Relaxed structures from a DFT study of SiFI2 adsorbed on Mo/Si-terminated tetragonal MoSi2(110)

They can include metastable forms and reference structures, such as a clean host or a free molecule. Learned potentials proposed many of the starting structures, and made any amorphous part.

A slab (FI2Mo28Si57), relaxed in rev-vdW-DF2 with the first 42 atoms held:
88
Lattice="12.0174 0 0 -6.0044 10.4182 0 0 0 22.5" pbc="T T F"
Si 10.746 0.245 6
Mo 8.155 0.744 6
Si 5.564 1.243 6
Si 3.021 1.733 6
Mo 0.43 2.232 6
Si 9.857 2.732 6
Si 7.314 3.222 6
Mo 4.723 3.721 6
Si 2.132 4.22 6
Si -0.411 4.71 6
Mo -3.002 5.209 6
Si 6.424 5.708 6
Si 3.881 6.198 6
Mo 1.29 6.697 6
Si -1.301 7.197 6
Si -3.844 7.686 6
Mo 5.583 8.186 6
Si 2.992 8.685 6
Si 0.449 9.175 6
Mo -2.142 9.674 6
Si -4.733 10.173 6
Mo 0 0 8.274
Si 9.426 0.499 8.274
Si 6.884 0.989 8.274
Mo 4.293 1.488 8.274
Si 1.702 1.988 8.274
Si -0.841 2.477 8.274
Mo 8.585 2.977 8.274
Si 5.994 3.476 8.274
Si 3.451 3.966 8.274
Mo 0.86 4.465 8.274
Si -1.731 4.964 8.274
Si 7.744 5.454 8.274
Mo 5.153 5.953 8.274
Si 2.562 6.452 8.274
Si 0.019 6.942 8.274
Mo -2.572 7.441 8.274
Si 6.854 7.941 8.274
Si 4.312 8.431 8.274
Mo 1.721 8.93 8.274
Si -0.871 9.429 8.274
Si -3.413 9.919 8.274
Si 10.765 0.244 10.544
Mo 8.161 0.744 10.511
Si 5.542 1.253 10.537
Mo 0.431 2.233 10.519
Mo 4.711 3.717 10.511
Mo 9.012 5.183 10.548
Mo 1.292 6.712 10.531
Mo 5.589 8.188 10.508
Mo -2.14 9.688 10.537
Si 3.007 1.741 10.578
Si 9.868 2.725 10.566
Si 7.305 3.217 10.559
Si 2.128 4.224 10.567
Si -0.414 4.712 10.583
Si 6.427 5.709 10.569
Si 3.879 6.204 10.562
Si -1.303 7.188 10.577
Si -3.839 7.681 10.572
Si 3.001 8.683 10.574
Si 0.444 9.167 10.573
Si -4.722 10.171 10.572
Mo 0.013 0.005 12.711
Si 9.49 0.505 12.746
Si 6.836 0.947 12.67
Mo 0.862 4.465 12.722
Mo 5.149 5.957 12.712
Mo -2.576 7.428 12.728
Mo 4.332 1.509 12.773
Si 1.68 1.991 12.838
Mo 8.526 2.889 12.793
Si 5.981 3.536 12.784
Si 3.464 3.996 12.815
Si 2.537 6.437 12.84
Si 0.061 6.929 12.849
Si 6.839 7.952 12.825
Si 4.363 8.428 12.809
Mo 1.747 8.969 12.771
Si -0.919 9.384 12.836
Si -0.808 2.475 12.863
Si -1.782 4.941 12.889
Si 7.766 5.447 12.868
Si -3.37 9.918 12.863
Si 7.915 2.042 15.025
I 5.132 1.789 15.522
I 2.081 9.71 15.524
F 8.288 2.492 16.534

A slab (FI2Mo28Si57), relaxed in rev-vdW-DF2 with the first 42 atoms held:
88
Lattice="12.0174 0 0 -6.0044 10.4182 0 0 0 22.5" pbc="T T F"
Si 10.746 0.245 6
Mo 8.155 0.744 6
Si 5.564 1.243 6
Si 3.021 1.733 6
Mo 0.43 2.232 6
Si 9.857 2.732 6
Si 7.314 3.222 6
Mo 4.723 3.721 6
Si 2.132 4.22 6
Si -0.411 4.71 6
Mo -3.002 5.209 6
Si 6.424 5.708 6
Si 3.881 6.198 6
Mo 1.29 6.697 6
Si -1.301 7.197 6
Si -3.844 7.686 6
Mo 5.583 8.186 6
Si 2.992 8.685 6
Si 0.449 9.175 6
Mo -2.142 9.674 6
Si -4.733 10.173 6
Mo 0 0 8.274
Si 9.426 0.499 8.274
Si 6.884 0.989 8.274
Mo 4.293 1.488 8.274
Si 1.702 1.988 8.274
Si -0.841 2.477 8.274
Mo 8.585 2.977 8.274
Si 5.994 3.476 8.274
Si 3.451 3.966 8.274
Mo 0.86 4.465 8.274
Si -1.731 4.964 8.274
Si 7.744 5.454 8.274
Mo 5.153 5.953 8.274
Si 2.562 6.452 8.274
Si 0.019 6.942 8.274
Mo -2.572 7.441 8.274
Si 6.854 7.941 8.274
Si 4.312 8.431 8.274
Mo 1.721 8.93 8.274
Si -0.871 9.429 8.274
Si -3.413 9.919 8.274
Mo 8.161 0.736 10.525
Mo 0.433 2.228 10.512
Mo 4.722 3.711 10.527
Mo -2.999 5.224 10.527
Mo 1.301 6.7 10.523
Mo 5.58 8.188 10.527
Si 0.453 9.174 10.547
Mo -2.159 9.676 10.508
Si 10.742 0.245 10.58
Si 5.565 1.247 10.567
Si 3.014 1.735 10.571
Si 9.861 2.729 10.563
Si 7.319 3.229 10.562
Si 2.14 4.216 10.571
Si -0.407 4.702 10.565
Si 6.424 5.711 10.572
Si 3.879 6.197 10.58
Si -1.3 7.194 10.567
Si -3.852 7.688 10.572
Si 3.002 8.682 10.569
Si -4.741 10.173 10.565
Mo 8.594 2.986 12.711
Mo 0.867 4.447 12.716
Mo 5.155 5.959 12.726
Si -0.899 9.436 12.687
Mo 6.011 10.412 12.727
Si 6.934 1.039 12.805
Mo 4.332 1.465 12.772
Si 1.687 1.971 12.832
Si -0.812 2.463 12.823
Si 5.991 3.52 12.814
Si 3.488 3.974 12.847
Si -1.743 4.931 12.811
Si 7.773 5.452 12.839
Si 0.051 6.877 12.8
Mo -2.525 7.452 12.775
Si 6.838 7.941 12.839
Mo 1.632 8.945 12.785
Si -3.421 9.921 12.81
Si 9.389 0.507 12.871
Si 2.53 6.452 12.876
Si 4.312 8.433 12.857
Si 0.641 9.143 15.043
I 5.095 1.024 15.53
I -1.661 7.585 15.525
F 1.235 9.018 16.543
